Computed values

- hexagonal lanthana in P3̄m1, (011̄1) face: r²SCAN depth of the valence band maximum below the vacuum level in semilocal DFT 5.26 eV, χ (semilocal DFT) 1.03 eV [measured: La2O3 (P-3m1): electron affinity = 1.9 eV]
- CN₄Si₂ in C2: r2SCAN+rVV10 density 2.32 g/cm³, atomisation energy per atom 6.03 eV atom⁻¹
- C₄Hf₆Pt in Cmcm: r²SCAN average volume per atom 14.6 Å³ per atom
- AgTaWO6 in R3: r2SCAN+U net magnetization 0.00 μ_B/atom
- CuFeO₃ in R3̄: r2SCAN+U+rVV10 net magnetization 0.60 μ_B/atom
- GeMnPd in P6̄2m, (101̄1) face: learned potential, on a structure that it relaxed and DFT didn't hydrogen adsorption energy predicted by a machine-learning interatomic potential on a structure optimised by the potential rather than by DFT -0.21 eV
- BaSc2O2 in I4/mmm, (105) surface: r2SCAN+rVV10 (remark: perhaps lowered by a distortion) surface formation energy 0.79 J/m^2
- La₂O₅Pd₂ in P4₂/m: r²SCAN formation enthalpy -2.41 eV atom⁻¹
- O₄Sn₂Ti in P4₂/mbc: r2SCAN+rVV10 density 5.46 g/cm³, energy relative to competing phases 23 meV atom⁻¹, atomisation energy per atom 5.55 eV atom⁻¹
- BiO₆VZn₂ in P1̄: G0W0@r2SCAN, before the exciton theoretical fundamental gap from G0W0 without electron–hole interaction 4.66 eV
- Te₃ThTl₂ in P2₁/m: r2SCAN+rVV10 rigidity modulus 15 GPa, Young modulus 37 GPa
- Hf₃N₄Y in P6₃/mmc: r²SCAN formation enthalpy -1.91 eV atom⁻¹